compound, space group, system, theory, result
gallium nitride (GaN), -, "Ga vacancy, charge -1, spin 1, about Cs symmetry, nucleus: Ga with 4 N at 1.86 to 1.99 Å, 3.32 Å from the atom with the most spin, mean of 2 alike", PBEsol on HSE06 geometries, quadrupole coupling eQVzz/h of ⁶⁹Ga -25.3 MHz; net spin on the atom (in its Voronoi cell) 0.000 electrons
beta-gallium oxide, "C2/m, monoclinic", "substitutional Mn impurity at the Ga site, charge +1, spin 3/2, on the Ga site with 6 O at a mean 2.00 Å, about Cs symmetry, nucleus: Ga with 4 O at 1.82 to 1.87 Å, 3.35 Å from the atom with the most spin, mean of 2 alike", HSE06, quadrupole coupling eQVzz/h of ⁶⁹Ga 17.2 MHz; field-gradient asymmetry η 0.21; net spin on the atom (in its Voronoi cell) 0.003 electrons; net s spin on the atom (in its PAW sphere) 0.002 electrons; net p spin on the atom (in its PAW sphere) 0.002 electrons
InGaZnO4, P2/m, "Hg on Ga's site, Ga and Zn ordered in rows, charge 0, spin 1/2, about Cs symmetry, nucleus: Ga with 5 O at 1.90 to 2.02 Å, 1.93 Å from the atom with the most spin", HSE06, quadrupole coupling eQVzz/h of ⁶⁹Ga 16.9 MHz; field-gradient asymmetry η 0.11; net spin on the atom (in its Voronoi cell) -0.004 electrons; net s spin on the atom (in its PAW sphere) -0.002 electrons; net p spin on the atom (in its PAW sphere) -0.003 electrons